compound; symmetry; functional; remark; formation energy referenced to the C2/m phases of BaLa2Cl8 and BaBi2Cl8 [meV atom⁻¹]
BaLaBiCl8; C2; PET-OMat-S (machine-learned potential); doubtful: the cell and its end members may not have kept one structure; 1.435